Computed values

Q: What does GGA-PBEsol give for AgRbBi2S4 in C2?
A: The average volume per atom is 28.8 Å3/atom.

Q: What does DSH+SOC give for Rb2AgTlI4 in P2/m?
A: The theoretical direct band gap is 4.745 eV.